Simulation summary

Task: estimate the Boltzmann equation in r2SCAN, with La's mass set to 30 result for La2SiP [Cmcm, #63] (temperature: 600, mass of: La, mass: 30.0).
Answer: mean phonon Γ/ω at 600 K (r2SCAN BTE, atomic mass of one species altered) 1.61 %, relative coherence contribution to the lattice thermal conductivity at 600 K (BTE, r2SCAN, one element's mass changed) 3.98 %, four-phonon contribution to the total scattering rate of heat-carrying phonons at 600 K with one element's mass modified (BTE, r2SCAN) 20.3 % and Λ_50 at 600 K (phonon BTE, r2SCAN, mass of one element changed) 17.5 nm